Simulation summary

* transition state of the gas-phase oxygen transfer Pt(acac)2 + N2O → PtO(acac)2 + N2, singlet path; acac: acetylacetonate: ωB97X-D3(BJ) breaking N–O bond length 1.66 Å, Mayer bond order of the scissile nitrogen–oxygen bond 0.51, Pt-O distance (forming bond) 2.17 Å, Mayer bond order (MBO) of the Pt–O bond being formed 0.53